First-principles data

Formula  Symmetry  System  measured  Theory  Remark  Result
monoclinic K$_2$CuGaS$_3$  C2/m, monoclinic  -  -  r²SCANh  -  calculated direct band gap 3.57 eV; calculated E$_{gap}$ with SO coupling 3.41 eV; ρ$_{calc}$ 2.73 g/cm³; E$_{hull}$ (compound itself excluded from the hull) 39 meV per atom
tetragonal PtVO$_4$  I4$_1$md, tetragonal  -  -  HSE06 hybrid DFT  -  calculated direct band gap 2.37 eV
rhombohedral LiMg$_4$SbTe$_3$  R3m, rhombohedral  (13$\bar{4}$1) surface  -  r²SCAN+rVV10  may be polar  surface energy per unit area 0.6 J/m^2
Cu3Ag  P4/nmm  (001) surface  -  r2SCAN meta-GGA  -  *H$_2$O adsorption energy ΔE from r2SCAN -0.24 eV; *NH$_3$ adsorption energy ΔE from r2SCAN -0.34 eV; r²SCAN relative adsorption energy ΔΔE_ads(H$_2$O − NH$_3$) 0.10 eV
rhombohedral KLu$_2$Te$_4$  R$\bar{3}$m, rhombohedral  -  -  r2SCAN meta-GGA  -  ρ$_{calc}$ 6.19 g/cm³; E$_{hull}$ (compound itself excluded from the hull) 108 meV per atom; E$_{coh}$ 4.00 eV atom⁻¹; DOS at E$_F$ 0.43 per eV per atom
cubic Ce$_2$Co$_2$O$_7$  Fd$\bar{3}$m, cubic  -  -  a learned potential, on a structure that the potential relaxed and DFT didn't  -  MLIP-relaxed volume (no DFT relaxation) 11.14 Å3/atom; MLIP formation energy (MLIP-relaxed structure, no DFT relaxation) -2.454 eV atom⁻¹; ΔE$_{MLIP}$ vs. competing phases (MLIP-relaxed, not DFT-relaxed) 230 meV per atom
rock-salt VC  Fm-3m  -  mean surface energy = 1.35 J/m²  r2SCAN meta-GGA  -  elongation of the crystal's equilibrium form 1; flatness of the equilibrium crystal habit 1; surface area fraction of the dominant form on the equilibrium crystal shape 100 %; average surface energy of the equilibrium crystal shape 1.34 J/m^2; 5 nm particle formation energy -0.424 eV atom⁻¹; sphericity of the equilibrium crystal shape 0.81
LiLaO(O2)  P21/c  -  -  r2SCAN meta-GGA  -  self-trapped hole (STH) binding energy 1.02 eV; separation between the STH level and the top of the valence band 2.31 eV